Computed values

Formula	Symmetry	Functional	Result
Co5PtAu6O12	P-31m	r²SCAN+U	ρ 10.46 g/cm3; E_compound − E_competing phases 46 meV per atom; DOS at the Fermi level 0.20 per eV per atom
Rh2SiAs	Pmn21	r²SCAN	ρ 8.72 g/cm3; E_compound − E_competing phases 40 meV per atom; cohesion energy 5.31 eV atom⁻¹; DOS at the Fermi level 0.15 per eV per atom
AlSi3PSe6	R3m	r²SCAN+rVV10	ρ 3.56 g/cm3; cohesion energy 3.93 eV atom⁻¹
monoclinic Gd2V2O2Se3	C2/m	r²SCAN	ρ 6.91 g/cm3; E_compound − E_competing phases 67 meV per atom; cohesion energy 5.66 eV atom⁻¹
TaWCoNiB2	Pmn21	r²SCAN	ρ 13.35 g/cm3; E_compound − E_competing phases 1 meV per atom; cohesion energy 6.80 eV atom⁻¹; DOS at the Fermi level 0.23 per eV per atom
tetragonal Zn4PSe2I	I-42m	r²SCAN	ρ 5.00 g/cm3; E_compound − E_competing phases 18 meV per atom; cohesion energy 2.58 eV atom⁻¹
monoclinic Y12RuTa3O28	P2	r²SCAN	ρ 6.17 g/cm3; E_compound − E_competing phases 0 meV per atom; cohesion energy 7.17 eV atom⁻¹
triclinic Ca2CuCl5	P-1	r²SCAN+rVV10	ρ 2.67 g/cm3; E_compound − E_competing phases 42 meV per atom; cohesion energy 4.11 eV atom⁻¹
orthorhombic PrAlO3	Pbcm	r²SCAN	ρ 5.75 g/cm3; E_compound − E_competing phases 199 meV per atom
orthorhombic ZnSe2O5	Pbcn	r²SCAN	ρ 4.69 g/cm3; E_compound − E_competing phases -6 meV per atom; cohesion energy 3.61 eV atom⁻¹
orthorhombic MgCdPN3	Pna21	r²SCAN	ρ 4.93 g/cm3; E_compound − E_competing phases 36 meV per atom; cohesion energy 4.09 eV atom⁻¹
monoclinic Li2H4TeO6	C2/m	r²SCAN+rVV10	ρ 3.57 g/cm3; E_compound − E_competing phases 76 meV per atom; cohesion energy 3.83 eV atom⁻¹